Calculated properties

CrB-type YSi (Cmcm), -1.6% [100] uniaxial strain by HSE06 hybrid DFT → average DOS within approximately ±0.2 eV of the Fermi level 0.420 states/eV per atom, average Fermi velocity 5.583 10⁵ m/s, ΔE vs. the undeformed cell 2.523 meV per atom, longitudinal stress in uniaxial tension (+) or compression (−) -2.335 GPa
Y$_{2}$GeSi$_{2}$ (Immm) by optB88-vdW → average DOS within approximately ±0.2 eV of the Fermi level 0.314 states/eV per atom